Calculated properties

α-cristobalite SiO2(101) with 4.9 single silanols per nm², C atom (in C12H15HfO; bonded to H, 2 C and Hf; one of 8 alike) of the adsorbed product of the step O-Hf(MeCp)2(OMe)* + H2O → O-Hf(MeCp)2(OH)* + MeOH (earlier: Hf(MeCp)2Me(OMe) binds at O-H and loses Me as CH4), coverage 0.61 per nm²
functional: HSE06 ΔSCF on r2SCAN+rVV10 geometries
remark: not checked against measurements; the product may have lower forms
core-level C 1s binding-energy shift (relative to C bonded to H, 2 C and Hf in gaseous Hf(MeCp)2Me(OMe), a mean over 4 such atoms): 0.48 eV

clean (001) face of HfO₂ in the monoclinic phase, C atom (in C4H10AlO; bonded to H, O and 2 C) of reacted AlMe2(OiPr) (split into C4H10AlO (on Hf and O) and CH3 (on Hf)), coverage 0.95 per nm²
functional: HSE06 ΔSCF on r2SCAN+rVV10 geometries
remark: not checked against measurements; the surface is metastable, as it has a lower form; other products may be lower
shift in carbon 1s binding energy from that of carbon bonded to H, O and 2 C in an isolated AlMe2(OiPr) molecule: 0.10 eV